With PBEsol (partly with r²SCAN force constants) + T-matrix and Boltzmann transport, we obtain for the In$_{C}$ defect in 4H-silicon carbide (polytype 4H, C h-site, defect charge +1, spin 2S = 2, no carrier-phonon scattering, orientational average) (remark: the same calculation in r2SCAN missed its lab check on dopants that give free carriers; the defect's scattering is probably a little low; leaves out scattering by the defect's spin or reorientation; rough, as it's largely extrapolated to long waves; from a small supercell, whose images affect the defect strongly; sensitive to a small gap between the defect's levels) a lattice thermal conductivity at 300 K (1e21 defects/cm³) of 34.3 W/(m K).
With HSE06 (partly with r²SCAN force constants) + T-matrix and Boltzmann transport, we obtain for S on C's site in C in Fd-3m (neutral) (remark: the same calculation in r2SCAN missed its lab check; rough, as it's largely extrapolated to long waves; from a small supercell, whose images affect the defect strongly; the force constants are rough) a lattice thermal conductivity at 300 K (1e21 defects/cm³) of 164 W/(m K).
With HSE06 (partly with r²SCAN force constants) + T-matrix and Boltzmann transport, we obtain for the Au$_{Si}$ defect in c-silicon (charge state -1, free-carrier scattering neglected) (remark: the same calculation in r2SCAN missed its lab check on dopants that give free carriers; rough, as its electronic state depends on the k-points; the force constants are rough) a lattice thermal conductivity at 300 K (1e17 defects/cm³) of 170 W/(m K), a lattice thermal conductivity at 300 K (1e18 defects/cm³) of 152 W/(m K), a lattice thermal conductivity at 300 K (1e19 defects/cm³) of 107 W/(m K) and a lattice thermal conductivity at 300 K (1e20 defects/cm³) of 44.2 W/(m K).
With HSE06 (partly with r²SCAN force constants) + T-matrix and Boltzmann transport, we obtain for the C$_{O}$ defect in α-alumina in R$\bar{3}$c, no. 167 (1E20 defects/cm3 of charge +4, C shifted off its lattice site (interstitial-like, adjacent vacancy), phonon scattering by carriers not included) (remark: the same calculation in r2SCAN missed its lab check on dopants that give free carriers; the defect's scattering is probably a little low) a lattice thermal conductivity at 300 K (perpendicular to c) of 24.1 W/(m K) and a lattice thermal conductivity at 300 K (along c) of 25.2 W/(m K).
With r²SCAN + T-matrix and Boltzmann transport, we obtain for Ge on Be's site in wurtzite BeO in P63mc (charge +2, no free-carrier scattering, 1e20 defects/cm³, averaged over directions) (remark: this method missed its lab check on dopants that give free carriers) a lattice thermal conductivity at 300 K (with only the defect's mass change) of 190 W/(m K).
With PBEsol (partly with r²SCAN force constants) + T-matrix and Boltzmann transport, we obtain for the Sb$_{Ga}$ defect in rhombohedral ZnInGaO$_{4}$ (indium gallium zinc oxide) in R3m, no. 160 (ordered cell, q = +2, no phonon-electron scattering, n$_{def}$ = 1e20 cm⁻³, isotropic average) (remark: the same calculation in r2SCAN missed its lab check on dopants that give free carriers; the real, disordered material conducts heat much less well) a lattice thermal conductivity at 300 K (with only the defect's mass change) of 22.3 W/(m K).
Calculations on the Ta$_{In}$ defect in bixbyite indium oxide (indium site of C2 point symmetry, charge q = +2, scattering from mobile carriers omitted, [defect] = 1 × 10²⁶ m⁻³) with PBEsol (partly with r²SCAN force constants) + T-matrix and Boltzmann transport (remark: the same calculation in r2SCAN missed its lab check on dopants that give free carriers) yield a lattice thermal conductivity at 300 K (with only the defect's mass change) of 12.2 W/(m K).
Calculations on the Na$_{Mg}$ defect in cubic MgO (magnesium oxide) in Fm$\bar{3}$m, no. 225 ([defect] = 1×10²⁰ cm⁻³, q = -1, ignoring scattering from mobile carriers) with HSE06 (partly with r²SCAN force constants) + T-matrix and Boltzmann transport (remark: the same calculation in r2SCAN missed its lab check on dopants that give free carriers) yield a lattice thermal conductivity at 300 K (with only the defect's mass change) of 54.8 W/(m K).
With HSE06 (partly with r²SCAN force constants) + T-matrix and Boltzmann transport, we obtain for interstitial Si in zinc-blende GaAs in F-43m (charge +2, no free-carrier scattering) (remark: the same calculation in r2SCAN missed its lab check on dopants that give free carriers; the defect's scattering is probably a little low; from a small supercell, whose images affect the defect strongly) a lattice thermal conductivity at 300 K (1e17 defects/cm³) of 46.1 W/(m K), a lattice thermal conductivity at 300 K (1e18 defects/cm³) of 45.7 W/(m K), a lattice thermal conductivity at 300 K (1e19 defects/cm³) of 42.3 W/(m K), a lattice thermal conductivity at 300 K (1e20 defects/cm³) of 29.7 W/(m K) and a lattice thermal conductivity at 300 K (1e21 defects/cm³) of 15.3 W/(m K).
With r²SCAN + T-matrix and Boltzmann transport, we obtain for the C$_{i}$ defect in cubic boron arsenide (q = +1, 1 unpaired spin, defect density 1e20 cm⁻³, without phonon-carrier scattering) (remark: this method missed its lab check on dopants that give free carriers; leaves out scattering by the defect's spin or reorientation) a lattice thermal conductivity at 300 K (with only the defect's force-constant change, as if it had no mass) of 160 W/(m K).
Calculations on the C$_{Hf}$ defect in baddeleyite-type hafnium oxide (C relaxed into a vacancy–C_i-like complex with q = -4, phonon–electron scattering omitted, directional avg.) with PBEsol (partly with r²SCAN force constants) + T-matrix and Boltzmann transport (remark: the same calculation in r2SCAN missed its lab check on dopants that give free carriers; the defect's scattering is probably a little low; the host's anharmonic force constants fit less well than usual) yield a lattice thermal conductivity at 300 K (1e17 defects/cm³) of 13.1 W/(m K), a lattice thermal conductivity at 300 K (1e18 defects/cm³) of 13.0 W/(m K), a lattice thermal conductivity at 300 K (1e19 defects/cm³) of 12.2 W/(m K), a lattice thermal conductivity at 300 K (1e20 defects/cm³) of 8.34 W/(m K) and a lattice thermal conductivity at 300 K (1e21 defects/cm³) of 3.56 W/(m K).
Calculations on the C$_{P}$ defect in cubic indium phosphide in F$\bar{4}$3m, no. 216 ([defect] = 1×10²⁰ cm⁻³, q = -1, ignoring scattering from mobile carriers) with HSE06 (partly with r²SCAN force constants) + T-matrix and Boltzmann transport (remark: the same calculation in r2SCAN missed its lab check on dopants that give free carriers) yield a lattice thermal conductivity at 300 K (with only the defect's mass change) of 67.8 W/(m K).
With HSE06 (partly with r²SCAN force constants) + T-matrix and Boltzmann transport, we obtain for the H$_{N}$ defect in c-boron nitride ([defect] = 1×10²⁰ cm⁻³, q = +2, ignoring scattering from mobile carriers) (remark: the same calculation in r2SCAN missed its lab check on dopants that give free carriers; the defect's scattering is probably a little low; from a small supercell, whose images affect the defect strongly; rough, as a distortion around the defect is nearly unstable) a lattice thermal conductivity at 300 K (with only the defect's force-constant change) of 403 W/(m K).
With HSE06 (partly with r²SCAN force constants) + T-matrix and Boltzmann transport, we obtain for the N vacancy in wurtzite gallium nitride (q = +1, without phonon-carrier scattering, orientational average) (remark: the same calculation in r2SCAN missed its lab check on dopants that give free carriers; the defect's scattering is probably a little low; a lower structure may have been missed; this charge state may not be the stable one) a lattice thermal conductivity at 300 K (1e17 defects/cm³) of 238 W/(m K), a lattice thermal conductivity at 300 K (1e18 defects/cm³) of 230 W/(m K), a lattice thermal conductivity at 300 K (1e19 defects/cm³) of 187 W/(m K), a lattice thermal conductivity at 300 K (1e20 defects/cm³) of 98.0 W/(m K) and a lattice thermal conductivity at 300 K (1e21 defects/cm³) of 37.0 W/(m K).
Calculations on the Au$_{Ga}$ defect in beta-gallium oxide (octahedrally coordinated Ga site, q = +2, defect density 1e20 cm⁻³, without phonon-carrier scattering, orientation-averaged) with PBEsol (partly with r²SCAN force constants) + T-matrix and Boltzmann transport (remark: the same calculation in r2SCAN missed its lab check on dopants that give free carriers; the defect's scattering is probably a little low) yield a lattice thermal conductivity at 300 K (with only the defect's force-constant change) of 15.3 W/(m K).
Calculations on Re on Al's site in wurtzite AlN in P63mc (charge +2, 2 unpaired electrons, no free-carrier scattering, averaged over directions) with PBEsol (partly with r²SCAN force constants) + T-matrix and Boltzmann transport (remark: the same calculation in r2SCAN missed its lab check on dopants that give free carriers; the defect's scattering is probably a little low; leaves out scattering by the defect's spin or reorientation) yield a lattice thermal conductivity at 300 K (1e17 defects/cm³) of 309 W/(m K), a lattice thermal conductivity at 300 K (1e18 defects/cm³) of 288 W/(m K), a lattice thermal conductivity at 300 K (1e19 defects/cm³) of 215 W/(m K), a lattice thermal conductivity at 300 K (1e20 defects/cm³) of 90.8 W/(m K) and a lattice thermal conductivity at 300 K (1e21 defects/cm³) of 21.7 W/(m K).